Calculated properties

NdCoB$_{5}$O$_{10}$ in P2$_{1}$/c, No. 14 was studied in r2SCAN+U, where its paramagnetic Curie temperature θ$_{p}$ with 4f moments omitted equals 8.1 K.

Within r2SCAN meta-GGA, HoCoGa in Pnma is found to have a paramagnetic Curie temperature θ$_{p}$ with 4f moments omitted of -361 K.